First-principles data

[transition-state theory on ωB97M-V//r2SCAN+rVV10 (no better than guessing on published processes)] Si0.5Ge0.5(100)-(2×1), with one H on each dimer atom versus amorphous HfO2 with 6.7 OH per nm², initial uptake of tetrakis(dimethylamido)hafnium after the inhibitor (dimethylamino)trimethylsilane (100 Pa; a full layer wherever it stays), precursor at 10 Pa (remark: r2SCAN+rVV10 missed its lab check on sticking probabilities; first steps on ideal surfaces, not a film's selectivity; one patch of a glass that a learned potential made; the limits are for a further step that takes 1 s or no time; this approach missed its lab check on selectivity; uptake on H-terminated SiGe may be too low; uptake on HfO2 is rough): lower limit of log10 of the uptake rate on H-terminated SiGe over that on HfO2 (150 °C) = -1.1, lower limit of log10 of the uptake rate on H-terminated SiGe over that on HfO2 (250 °C) = 0.1, lower limit of log10 of the uptake rate on H-terminated SiGe over that on HfO2 (350 °C) = 0.8, upper limit of log10 of the uptake rate on H-terminated SiGe over that on HfO2 (150 °C) = 11.9, upper limit of log10 of the uptake rate on H-terminated SiGe over that on HfO2 (250 °C) = 11.0, upper limit of log10 of the uptake rate on H-terminated SiGe over that on HfO2 (350 °C) = 9.7